Computed values

compound  space group  theory  shear modulus [GPa]  Young's modulus [GPa]  Poisson ratio  density [g/cm³]  hydrostatic bulk modulus [GPa]  universal anisotropy index
Cs3ScSb2  No. 72  r²SCAN+rVV10  6.4  16.7  0.30  4.09  13.6  0.88
SnGeTe3  P-31m  r²SCAN+rVV10  11.8  31.2  0.32  6.00  26.6  1.9